Calculated properties

[HSE06//r2SCAN+rVV10] Si(111), with one Cl on each top Si atom, after replacing 2.6 Cl per nm² by F, removal of one surface atom as SiF2(g), 1.15 nm² cell (remark: not checked against measurements; an upper bound): energy of removal at the most favourable site found, using surface ligands where any are needed = 5.40 eV